| Crystal | Space group | Case | observed | Functional | Remark | Result |
|---|---|---|---|---|---|---|
| B4 P3 Sb1 | P3m1 | uniaxial [1$\bar{1}$00] strain of -0.5% | - | r²SCAN | - | lowest zone-centre optic mode frequency (negative when imaginary) 110.6 cm-1 |
| C1 Hg1 N2 | P2$_{1}$/c | +3% (010) biaxial strain | - | r2SCAN+rVV10 | - | calculated E$_{gap}$ 2.31 eV |
| Cr1 Ti5 | Cmmm | - | - | PBEsol+SOC | - | D(E) averaged from about 0.2 eV below to about 0.2 eV above E$_{F}$ 1.303 states/eV per atom |
| RbGaF4 | P4/mmm | - | - | HSE | - | D$_{calc}$ 4.046 g/cm3; unit-cell parameter a 3.850 angstrom; mean Rb-site bond distance (CN = 8) 3.043 angstrom |
| Pt1 Si1 Zn2 | P6$_{3}$/mmc | - | - | GGA-PBEsol | - | bulk elastic modulus 148 GPa |
| Hf1 N4 Nb1 Ti2 | Pmm2 | in the HfZr$_{2}$NbN$_{4}$ lattice | - | HSE12+SOC | - | D(E) averaged from about 0.2 eV below to about 0.2 eV above E$_{F}$ 0.343 states/eV per atom |
| ordered Ga$_{0.75}$Al$_{0.25}$P$_{0.25}$As$_{0.75}$ | Amm2 | -0.75% (001) biaxial strain | - | HSE | without LO-TO splitting | highest Γ-point phonon frequency 387 cm-1 |
| 2H-SnS2 | P-3m1 | +3.6% shear strain between [0001] and [11-20] | unstrained SnS2 (CdI2 type (C6), P-3m1): smallest direct gap 2.88 eV (direct transition, optical absorption) | rev-vdW-DF2 | - | calculated direct gap E$_{g}$,dir 1.490 eV |
| 2H-YCuO$_{2}$ | P6$_{3}$/mmc | +3.6% shear deformation between [11$\bar{2}$0] and [1$\bar{1}$00] | unstrained YCuO2 (phase not stated): optical gap 3.5 eV | DD-r2SCANH+SOC | - | calculated E$_{gap}$ 4.47 eV |
| Sb1 Sc2 Sn1 | R$\bar{3}$m | in the Sc$_{2}$SnAs lattice | - | HISS | - | lowest zone-centre optic mode frequency (negative when imaginary) 124.6 cm-1 |
| Ga1 Ru1 Sr2 | R3m | - | - | r²SCAN | - | unit-cell parameter a 4.273 angstrom; unit cell dimension c 25.02 angstrom; D$_{calc}$ 4.358 g/cm3; average nearest-neighbor distance 2.858 angstrom; shortest center-to-vertex distance in the Ru coordination polyhedron 2.467 angstrom; first-shell Ru bond distance (max.) 2.467 angstrom |
| Cr1 Ru1 Ta2 | P4/mmm | - | - | optB88-vdW | without LO-TO splitting | highest Γ-point phonon frequency 285 cm-1 |
| ordered Cd$_{0.5}$Zn$_{0.5}$Te | R3m | - | - | HSE | - | calculated E$_{gap}$ 1.65 eV |
| Ba1 Co1 La1 O4 | I4mm | - | - | r²SCAN | - | V/N 14.2 A^3/atom |
| ordered Ca$_{2}$SeBr$_{0.5}$Cl$_{1.5}$ | Cm | - | - | GGA-PBEsol | doubtful | electron band mass 0.65 m0 |
| VRu3 | Pmm2 | - | - | HSE | - | calculated E$_{gap}$ 0.00 eV |
| B1 Pt1 | Cmcm | - | - | r2SCAN+rVV10 | - | D(E) averaged from about 0.2 eV below to about 0.2 eV above E$_{F}$ 0.326 states/eV per atom; average Fermi velocity 6.027 10⁵ m/s |
| In4Al2PAs5 | P3m1 | - | - | LDA | doubtful: the gap is so narrow that the bands may be inverted | m$_{h}$* (harmonic average over directions) 0.065 m0 |
| Al1 Co2 Ir1 Pt2 | P4mm | - | - | LDA | doubtful: it includes the strain energy of another functional's geometry | ΔH$_{f}$ -0.19 eV atom⁻¹ |
| Rb2MgSiS4 | I-42m | - | - | HSE | without LO-TO splitting | highest Γ-point phonon frequency 521 cm-1 |
| ordered Ba$_{0.5}$Sr$_{0.5}$CuSF | P4mm | +3.6% shear deformation between [110] and [001] | - | GGA-PBEsol | - | elastic strain energy 2.848 meV per atom; stress in shear 1.472 GPa |
| Rh3CuAl2 | P4/mmm | - | - | GGA-PBEsol | - | D(E) averaged from about 0.4 eV below to about 0.4 eV above E$_{F}$ 0.620 states/eV per atom |
| ordered Ga$_{0.75}$Al$_{0.25}$P$_{0.25}$Sb$_{0.75}$ | Pmm2 | - | - | GGA-PBEsol | - | lowest zone-centre optic mode frequency (negative when imaginary) 47.45 cm-1 |
| Lu2TiNbGe2 | P-4m2 | - | - | PET-OMat-S (machine-learned potential) | - | V/N 20.2 A^3/atom |